Simulation summary

When the Mo-Ag compound MoAg₆ [Fm3̄m, cubic] (in the MoHg₆ lattice) is calculated with DFT (PBEsol) (remark: doubtful), the near-Fermi-level density of states (DOS, window half-width ≈ 0.2 eV) is 0.449 states/eV per atom and the maximum atom-resolved spin moment is 2.975 Bohr magnetons.